Calculated properties

crystal & space group & system & method & hydrolysis energy (forming HI) [eV per H₂O] \\
\hline
Ag2Mg5Cd3I18 & P321 & anion: I & r²SCAN+rVV10 & -0.14 \\